ordered Hf0.5Zr0.5O2 in Cmmm, Pt replacing Hf; DD-RSH-CAM; closest platinum–oxygen distance, charge state -2: 2.19 Å; off-centre displacement of the Pt atom at charge -2: 0.00 Å; closest platinum–oxygen distance, charge state -4: 1.96 Å; off-centre displacement of the Pt atom at charge -4: 1.32 Å